Calculated properties

Q: What does a collision-limit estimate on ωB97M-V//PBE0-D3(BJ) give for the gas-phase reaction Ti(NMe2)(OH)3 → Ti(NMe2)(OH)2 + OH (remark: not checked against measurements)?
A: The upper-limit estimate of log10(k$_{∞}$ / s⁻¹) at T = 200 °C is -30.0, the upper-limit estimate of log10(k$_{∞}$ / s⁻¹) at T = 300 °C is -21.7 and the upper-limit estimate of log10(k$_{∞}$ / s⁻¹) at T = 400 °C is -15.9.

Task: estimate the scalar-relativistic r²SCAN result for an isolated neutral S–Hf atom pair (lowest state found, E$_{int}$/V$_{nn}$, with V$_{nn}$ the nuclear repulsion energy) (remark: not checked against measurements).
Answer: V(r)/[Z₁Z₂e²/(4πε₀r)] at a separation of 0.6 Å 0.0313, V(r)/[Z₁Z₂e²/(4πε₀r)] at a separation of 0.7 Å 0.0214 and V(r)/[Z₁Z₂e²/(4πε₀r)] at a separation of 0.8 Å 0.0151

Task: estimate the r²SCAN+rVV10 on r²SCAN geometries result for interstitial Mo in amorphous Si$_{4}$O$_{5}$N$_{2}$ (q = 0, ensemble mean over amorphous models, lowest-energy site in each) (remark: not checked against measurements; a learned potential made the glass).
Answer: solution energy relative to bulk Mo 2.86 eV and solution energy (atomic Mo reference) -3.13 eV

Task: estimate the HSE06 result for Fe$_{\mathrm{Si}}$ in α-quartz silica (charge 0, spin 2, about C2 symmetry, nucleus: O with 1 Si at 1.62 Å and 1 Fe at 1.74 Å, 1.74 Å from the atom with the most spin, mean of 2 alike).
Answer: ¹⁷O HFC principal value A$_{ii}$ (lowest in magnitude) -8.24 MHz, ¹⁷O principal hyperfine coupling constant (middle by magnitude) -19.9 MHz, largest-magnitude principal value of the ¹⁷O hyperfine tensor -25.5 MHz and core correction A$_{1c}$ to the ¹⁷O Fermi-contact hyperfine coupling 3.14 MHz

Task: estimate the RPA@PBEsol//r²SCAN+rVV10 result for the reaction O(surface) + H2S(g) → S(surface) + H2O(g) on pristine m-HfO$_{2}$($\bar{1}$11) after substitution of S for 1.5 O/nm² (periodic surface cell, 1.31 nm² in area) (remark: not checked against measurements).
Answer: average reaction energy from zero to this coverage -0.35 eV

Q: What does r2SCAN give for an O atom (bonded to 3 Ga; 3.98 Å from the defect) at an O vacancy (charge 0; the missing O was bonded to 3 Ga; nearest metals Ga at 1.4 Å, Ga at 1.6 Å, Ga at 2.3 Å, Zn at 3.2 Å and Ga at 3.3 Å) in amorphous oxide of Ga and Zn in the atomic ratio 2:1 (remark: such values missed their lab check; a learned potential made the glass)?
A: The ¹⁷O quadrupole coupling constant (C_Q) is 5.72 MHz and the quadrupolar asymmetry is 0.31.

Task: estimate the rev-vdW-DF2 result for interstitial boron just below the silicon-terminated (112) surface of tetragonal MoSi$_{2}$ (B areal density 1.2 nm⁻², energetically preferred site between 2.15 and 4.3 Å deep).
Answer: h_B above the clean-surface top atomic plane -2.94 Å, shortest B–Si distance 2.00 Å, shortest B–Mo distance 2.40 Å and q$_{Bader}$(B) -1.71 e

Task: estimate the r²SCAN+rVV10 result for P42/nmc tetragonal ZrO$_{2}$, Be on 3.12% of cation sites, compensating O vacancies on 1.56% of O sites (polar-phase (111) in-plane lattice, ε$_{∥}$ = -2%, this phase in its lowest-energy epitaxial orientation, single quasirandom Zr$_{31}$BeO$_{63}$ supercell) (remark: not checked against measurements).
Answer: pseudocubic short-axis length 5.066 Å, b$_{pc}$ (a$_{pc}$ ≤ b$_{pc}$ ≤ c$_{pc}$) 5.067 Å and long-axis lattice parameter of the pseudocubic cell 5.203 Å